Calculated properties

At the r²SCAN level, tetragonal YFeBN [P4/nmm, No. 129] shows a log moment slope with log volume of 1.37 and a hydrostatic bulk modulus of 178 GPa. At the r²SCAN level, monoclinic Y₆Si₂C [P2₁/c, No. 14] shows a log moment slope with log volume of -0.40 and a hydrostatic bulk modulus of 63.8 GPa. At the r²SCAN level, tetragonal HfNi₂Rh [P4/mmm, No. 123] shows a log moment slope with log volume of 2.26 and a hydrostatic bulk modulus of 206 GPa. At the r²SCAN level, Cr2MnPd9 [P4/mmm] shows a log moment slope with log volume of 0.46 and a hydrostatic bulk modulus of 167 GPa.